(101)-oriented alpha-cristobalite SiO2 with 4.9 Q3 Si-OH surface sites per nm², band of the O-H stretch of weakly hydrogen-bonded OH bonded to Si (2 modes per cell) at the reacting site after the step O-H* + SiMe3(NMe2) → O-SiMe3* + HNMe2, A_cell = 1.6 nm²; r2SCAN+rVV10 (remark: not checked against measurements; the product may have lower forms); IIR per cell (E ⊥ surface) 80 km/mol
otherwise H-covered Si(111), band of the wag of SiH2 bonded to two Si (one mode per cell) at the reacting site after the step Si2H6(g) → Si2H5* + H* (at two neighbouring top atoms (bare Si and bare Si)), 1.2 nm² cell; r2SCAN+rVV10 (remark: not checked against measurements; the product may have lower forms); IIR per cell (E ⊥ surface) 67 km/mol